Computed values

Tl2Te3 [C2/c] was studied in GLLB-SC, where its calculated Eg^dir equals 1.375 eV. In experiments on it, the band gap is 0.7 eV.
A (100) slab of SrTeF6 [C2/m] (4.5 Å film) was studied in HSE, where its calculated Eg^dir equals 5.070 eV.
Pb5SSe2Te2 [C2/m] was studied in HSE, where its calculated Eg^dir equals 0.856 eV and its hole eff. mass (directional harmonic avg.) equals 0.156 m_e.
The (11-20) surface of InAlAsSb [R3m] (6.5 Å film) was studied in HSE, where its calculated Eg^dir equals 0.926 eV.